Within DFT-r2SCAN, Hf₃Pd₁₂Zr [P4/mmm] is found to have an average partial charge on hafnium by Bader partitioning of 1.85 e, an average partial charge on zirconium by Bader partitioning of 1.81 e and an average partial charge on palladium by Bader partitioning of -0.61 e.